Computed values

formula; space group; case; observed; method; remark; magnetic moment [μB/atom]
Fe3Co3Ni2; Pmmm, #47; at 4 GPa; -; GGA-PBEsol; -; 1.65
Fe5Si3; P6_3/mcm, #193; +1% (0001) biaxial strain; unstrained Fe5Si3 (D8_8 (Mn5Si3 type), P63/mcm): saturation moment per atom = 0.606 μB (0 K); PW91; -; 0.93
GeMnO3; R-3, #148; -; -; rev-vdW-DF2; -; 0.60
Sn2TiNbO6; P4/mmm, #123; -; -; revTPSS; -; 0.04
CuInF4; Cmmm, #65; applied [010]–[100] shear of +3.6%; -; GGA-PBE; -; 0.03
Sr2MnFeO6; P4/mmm, #123; +1.5% (001) biaxial strain; -; LDA; -; 0.64
TiGaO3; R3c; -; -; GGA-PBEsol; -; 0.20
CoPtCu; P3m1, #156; -; -; r²SCAN; -; 0.74
Gd2SiWO8; I-4, #82; at 4 GPa; -; GGA-PBEsol; -; 1.17
alpha-MnTe; P63/mmc; -; -; revTPSS; -; 0.00
PbVO3; P4mm, #99; -; -; PW91; -; 0.00
NiIn; P3m1, #156; at the lattice parameters of AgIn; -; GGA-PBE; -; 0.12
Na2MnZnAs2; P-4m2, #115; -; -; GGA-PBE; -; 0.00
Fe2CoPd; R-3m, #166; at the lattice parameters of Fe2CoNi; -; GGA-PBEsol; doubtful; 1.45
BaPbFeBiO6; F-43m, #216; AFM stacking of FM (001) layers; -; GGA-PBE; -; 0.00
CsNdTe2; R-3m; -; -; HSE06; -; 0.74
SrCaZrMnO6; Pmmm, #47; -; -; GGA-PBEsol; -; 0.30
YSc2CrO6; Cmc21; -; -; r²SCAN; -; 0.30
Li2MnNiF7; Imma; -; -; r²SCAN; -; 0.55
Ca2CrNiO6; P4/mmm, #123; -; -; GGA-PBEsol; -; 0.08
RuPdGe; P4/nmm, #129; -; -; AM05; -; 0.10
TiWCo4; F-43m; -; -; GGA-PBE; -; 0.19
KAlV3O8; Cm; -; -; r²SCAN; -; 0.23
NaMnO2; P-1, #2; -; -; r2SCAN+rVV10; -; 0.00